We ran PET-OMAD-S (machine-learned potential) on Y2AsPO8 (I-4m2) and found that its volume is 12.6 Å³/atom.
We ran rev-vdW-DF2 on BN (P-6m2) ((0001) plane strained biaxially by +1.5%) and found that its lattice constant a is 2.549 Å, its lattice constant c is 6.495 Å, its density is 2.254 g/cm³, its mean distance to the nearest neighbour is 1.472 Å, its shortest distance from B to its first shell of neighbours is 1.472 Å and its longest distance from B to its first shell of neighbours is 1.472 Å. In experiments on unstrained BN (zincblende, F-43m), the density is 3.49 g/cm³ (ceramic, sintered compact). In experiments on unstrained BN (α-BN, graphite type, P-6m2), a = 2.504, c = 6.674 Å.